First-principles data

* amorphous TiO2 with 4.1 OH per nm², reaction C6H11O* + H2 → C6H12O + H* at a full inhibitor layer of 3-hexyne (bound by hexyne + H* → C6H11*; 2.7 per nm²), 1.46 nm² cell: r2SCAN+rVV10 (remark: one patch of a glass that a learned potential made) Bader net atomic charge of the reacting Ti at the saddle point 2.25 e, Bader net atomic charge of the reacting O at the saddle point -1.21 e
* β-SiC, interstitial arsenic diffusion, path: the lowest for long-range travel, charge +1: r2SCAN (remark: a change of spin could lower the barrier; a rival form or path lies close; not checked against measurements) energy barrier to migration with the cell volume changed hydrostatically by -1.5% 3.287 eV, energy barrier to migration with the cell volume changed hydrostatically by +1.5% 3.551 eV, migration energy at -2% biaxial strain in the (001) plane for the most favorable orientation 3.401 eV, migration energy at +2% biaxial strain in the (001) plane for the most favorable orientation 3.705 eV, migration energy at -1% strain under uniaxial stress along [110], most favorable orientation 3.343 eV, migration energy at +1% strain under uniaxial stress along [110], most favorable orientation 3.440 eV
* hydroxylated low-cristobalite SiO2(101) with 4.9 non-geminal silanols per nm², etch step (*O)3SiF + HF(g) → (*O)2SiF2 + *OH (HF breaking the Si-O back bond, with a neighbouring group of the surface as the proton's relay), surface unit cell of 1.63 nm²: ωB97M-V//r2SCAN+rVV10 (remark: not checked against measurements) adsorption energy of the unreacted molecule (negative = exothermic) -0.61 eV, energy of the product relative to the separated reactants 0.28 eV, reaction energy relative to the separated reactants, at the most favorable site found -0.41 eV
* clean (0001) surface of cobalt, C atom (bonded to 3 H and N; one of 4 alike) of intact adsorbed SiMe2(NMe2)2, coverage 1.19 × 10¹⁴ cm⁻²: r2SCAN on r2SCAN+rVV10 geometries Bader charge on C in the ground state 0.29 e, peak-to-peak variation of the initial-state carbon 1s shift among like atoms 0.07 eV
* amorphous HfO2 with 6.7 OH/nm², reaction HfCp2Cl2 → Hf(C5H5)2Cl* + Cl* (HfCp2Cl2 = dichlorobis(cyclopentadienyl)hafnium), 10 Pa gas pressure, 1.19 nm² cell: transition-state theory on ωB97M-V//r2SCAN+rVV10 (remark: r2SCAN+rVV10 missed its lab check on sticking probabilities; a lower path may exist; one patch of a glass that a learned potential made; the product can fall back, so it assumes a further step that takes 1 s) log10 of the net rate per site in s⁻¹ at 150 °C, for this reaction in the absence of competing ones -0.5, log10 of the net rate per site in s⁻¹ at 250 °C, for this reaction in the absence of competing ones -0.9, log10 of the net rate per site in s⁻¹ at 350 °C, for this reaction in the absence of competing ones -2.9, log10 of the net rate per site in s⁻¹ at 450 °C, for this reaction in the absence of competing ones -4.5
* elementary step CH3NH2* + * → CH3* + NH2* on Al-terminated Al3Ti(110): optB88-vdW//rev-vdW-DF2 (remark: not checked against measurements) reaction energy relative to isolated adsorbed species, without coadsorbate interactions -0.62 eV
* PSG with a cation fraction P/(P + Si) of 1/9 (model Si32P4O74), one HF molecule, energetically preferred site in one glass model, centered 2.25 Å from the nearest atom of the unperturbed network, closest approach H–O at 1.48 Å: r2SCAN+rVV10 (remark: not checked against measurements; the glass is a bond-switching model) energy of solution from the gas phase (negative if energetically favourable) -0.80 eV, ΔZPE of dissolution 0.07 eV
* amorphous Ga2O3, Ga atom (neighbours O at 1.82, 1.83, 1.84 and 1.96 Å; nearest metal Ga at 2.79 Å; 2.94 Å from the defect) at interstitial H (charge 0; as unbonded H; nearest metals Ga at 2.4 Å, Ga at 2.7 Å, Ga at 2.8 Å, Ga at 2.9 Å and Ga at 3.0 Å): HSE06 on r2SCAN geometries (remark: a learned potential made the glass; this method's Ga and In couplings were 30 to 70% too small in two measured radicals; the isotropic part lacks core polarization; this form is never the stable one in HSE06) ⁶⁹Ga isotropic HFC constant -12.9 MHz, ⁶⁹Ga principal HFCC (smallest in magnitude) -12.6 MHz, intermediate-magnitude principal value of the ⁶⁹Ga hyperfine tensor -13.0 MHz, principal ⁶⁹Ga hyperfine coupling constant of largest magnitude -13.1 MHz
* RuAl (space group Pm-3m), (110)[001] shear at a constant hydrostatic pressure of 8 GPa, other stress components relaxed, stress and strain relative to the hydrostatic state: r2SCAN (remark: run without spin, though a magnetic state lies lower at the highest stress; past the first instability in r2SCAN) lowest phonon frequency at 21% shear strain (small-supercell wavevectors, translational modes excluded, negative if imaginary) -2.23 THz
* ZB Al0.75Sc0.25N:Zn (Zn on 6.25% of cation sites, compensating V_N on 2.08% of N sites), 0 GPa, Al33Sc12Zn3N47 quasirandom supercell, single configuration: r2SCAN+rVV10 (remark: not checked against measurements) unit-cell parameter a 4.498 Å
* organosilicate glass (SiCOH) with CH3/Si = 1 (Si22C22O33H66 model), reaction Si-CH3 + H2O → Si-OH + CH4 of one molecule with one Si-CH3 bond, one bond chosen for product stability, 1.83 Å long, coordination 3 O + 1 C at the attacked Si and 3 H + 1 Si at the leaving C, angles to the bond at that C 108°, 111°, 113°: r2SCAN+rVV10 (remark: barely checked against measurements; the glass is a bond-switching model; probably about 0.2 eV too low, to judge by coupled cluster on molecules) E(TS) − E(free molecule) − E(empty glass) 1.86 eV, activation energy relative to the molecule's lowest-energy state next to the bond 2.01 eV
* bixbyite In2O3, nickel-for-indium substitution (NiIn), In site, CN = 6 (O), d_avg = 2.18 Å, M = 0 μB (q = +1), 1 μB (q = 0): HISS (remark: a lower electronic state was found; the host also self-traps holes; such barriers missed their lab check, and real ones can be far lower) hole capture barrier E_b (classical, CCD, initial charge state q = 0) 0.00 eV, Marcus barrier for hole capture in charge state 0 0.00 eV
* the gas-phase dissociative electron attachment e⁻ + IrO2(OH)2 → IrO2(OH) + OH⁻: CCSD(T)//ωB97X-D3(BJ) (remark: not checked against measurements; some of this molecule's thresholds have a large triples correction) thermodynamic threshold energy at 0 K -0.32 eV
* the reaction H2* + F* → HF* + H* on Mo(110) precovered with 7.1 F per nm², 1.12 nm² cell: RPBE//rev-vdW-DF2 (remark: not checked against measurements; the layer rearranges into a higher form than its reference, and a lower one may exist; an adsorbed state may be short-lived) reaction energy relative to isolated adsorbed species, without coadsorbate interactions 0.24 eV
* N penetration TS at ZrSi2(021) (Si-terminated), axes c < a < b, 1.6 N atoms/nm², between its most stable site up to 2.58 Å deep and that 2.58 to 5.16 Å deep: rev-vdW-DF2 largest atomic displacement in the host lattice 0.59 Å, strain energy in the host matrix 1.08 eV
* surface reaction BHF_ads → BH_ads + F_ads on single-crystal W(110): RPBE//rev-vdW-DF2 (remark: not checked against measurements) reaction energy relative to isolated adsorbed species, without coadsorbate interactions 0.26 eV
* amorphous InGaZnO4, In atom (bonded to 5 O and 1 H; to 5 O without the defect; 1.98 Å from the defect) at interstitial H (charge -1; as H on metal; nearest metals In at 1.9 Å, In at 2.0 Å, Ga at 3.2 Å, Ga at 3.3 Å and Ga at 3.4 Å): LAK on r2SCAN geometries (remark: such values missed their lab check, which had only other elements; a learned potential made the glass; usually not the lowest form at this charge; includes a lasting rearrangement of the glass) ¹¹⁵In NQCC (C_Q) 241 MHz
* TiIrSi (space group Pnma), r²SCAN geometry, b < a < c setting: HSE06 + Boltzmann transport with a constant mean free path (remark: the same calculation in r2SCAN missed its lab check) single-band carrier concentration at 295 K from the absolute value of the mean R_H 8.48 ×10²² cm⁻³, ratio of Hall mobility to mean free path (in nm) at 295 K 0.403 cm2/V·s
* ZrO2 (space group P4_2/nmc), iridium-for-zirconium substitution (IrZr): DD-RSH-CAM (remark: spin-orbit coupling matters here, and is left out; less sure for a partly filled d or f shell; an unsure finite-size correction) (+7/+6) charge transition level above the VBM 1.37 eV, (+7/+6) charge transition level below the CBM 5.29 eV
* indium zinc oxide (amorphous, 1 In per 3 Zn), In atom (bonded to 5 O at 2.13 to 2.22 Å), non-defective cell, melt-quench realization 1: r2SCAN (remark: such values missed their lab check, which had only other elements; a learned potential made the glass) ¹¹⁵In NQCC (C_Q) 205 MHz, electric field gradient asymmetry parameter 0.39
* diffusion of the Co vacancy along the coincidence interface of B20 CoSi(001) with bcc Ta(110), matched at 6:15 surface cells, rotated by 1°, Ta strained by 2.7% and -3.2%: PBEsol (remark: the same calculation in r2SCAN missed its lab check; an idealized interface; not relaxed in its magnetic state; the interface was relaxed in a higher electronic state) energy change on moving the defect from bulk CoSi to the boundary (negative if energetically favourable) -0.78 eV
* NO* → N* + O* on Si-terminated NbSi2(10-12): RPBE//rev-vdW-DF2 (remark: not checked against measurements; the surface itself rearranges) reaction energy relative to isolated adsorbed species, without coadsorbate interactions -3.04 eV
* gaseous TaCl5(PMe3), name: pentachloro(trimethylphosphine)tantalum: ωB97M-V//ωB97X-D3(BJ) hole-orbital RMS radius (vertical ionisation) 2.4 Å
* sapphire (Al2O3), rhodium interstitial defect (Rh_i), total spin moment of 0 μB in the +3 charge state and 1 μB in the +2 charge state, with a metastable structure in the +2 charge state: r2SCAN + one-dimensional multiphonon theory with HSE06 coupling (remark: from an extrapolated curve; other routes probably dominate; such values missed their lab check badly, and real capture can be far faster) direct NMP electron capture cross section, 300 K, charge state +3 1.4e-21 cm²
* the reaction Rh(Me-amd)* → Rh* + Me-amd* on Al/Rh-terminated RhAl(110), Me-amd: N,N'-dimethylacetamidinate: optB88-vdW//rev-vdW-DF2 (remark: the same calculation in rev-vdW-DF2 missed its lab check) E_a from the adsorbed reactant 0.07 eV
* Ru(PhEt)(chd) adsorbed on Ru(0001), PhEt: ethylbenzene, chd: 1,3-cyclohexadiene: optB88-vdW//rev-vdW-DF2 (remark: the same calculation in rev-vdW-DF2 missed its lab check) adsorption energy, with more negative values meaning stronger binding -1.85 eV, formation energy referenced to solid Ru and gas-phase CH4 and H2 12.96 eV
* HCOOH adsorbed on a free monolayer of WSe2, coverage 0.66 per nm², intact: r2SCAN+rVV10 shortest O-H···Se hydrogen bond length, from adsorbate H to acceptor Se 2.60 Å, largest Δr(O–H) upon adsorption 0.006 Å, largest Δr(C–O) upon adsorption -0.005 Å, largest Δr(C–H) upon adsorption 0.001 Å
* gas-phase reaction PdMe2(tmeda) → PdMe2 + tmeda, tmeda: tetramethylethylenediamine: a collision-limit estimate on ωB97M-V//PBE0-D3(BJ) (remark: not checked against measurements) log₁₀ of the upper-bound high-pressure-limit rate coefficient in s⁻¹ at 200 °C 0.9, log₁₀ of the upper-bound high-pressure-limit rate coefficient in s⁻¹ at 300 °C 4.2, log₁₀ of the upper-bound high-pressure-limit rate coefficient in s⁻¹ at 400 °C 6.4
* H at an interstitial site in amorphous In-Ga-Zn oxide (In:Ga:Zn = 5:1:3 at. ratio), 168-atom supercell, sample 3: HSE06 (remark: a learned potential made the glass; not checked against measurements; the RPA puts such levels lower in energy) level depth E_C − ε(+1/-1) with each charge at its own most stable site (charge -1 limited to the hydride form) -1.31 eV
* the reaction Si2H6* → SiH3SiH2* + H* on Si-terminated PtSi(011) (axes b < a < c): r2SCAN+rVV10//rev-vdW-DF2 (remark: the same calculation in rev-vdW-DF2 missed its lab check) E_a from the adsorbed reactant 0.18 eV, E_TS − E(gas-phase reactant) -0.19 eV
* Pt(111) with 0.9 F per nm² on its terrace, etch step *PtF3 + *F → PtF4(g) (the Pt is an adatom, and takes F from the terrace), 1.07 nm² cell: r2SCAN+rVV10 (remark: its electronic state is in doubt) ΔZPE of the barrier -0.01 eV
* zinc-blende AlAs (space group F-43m), Mo on Al's site, charge +1, 2 unpaired electrons, no free-carrier scattering, 1e20 defects/cm³: PBEsol (partly with r2SCAN force constants) + T-matrix and Boltzmann transport (remark: the same calculation in r2SCAN missed its lab check on dopants that give free carriers; the defect's scattering is probably a little low; leaves out scattering by the defect's spin or reorientation) κ_lat at room temperature with the defect modeled as a pure force-constant perturbation 45.7 W m-1 K-1